Computed values

B interstitial at the Σ5 (310)[001] symmetric tilt grain boundary in CsCl-type RuAl (solute coverage of one atom per 0.84 nm²) was studied in RPBE (remark: not checked against measurements), where its minimum segregation energy over all sites, referenced to an interstitial site in bulk RuAl (negative = attractive) equals -1.27 eV.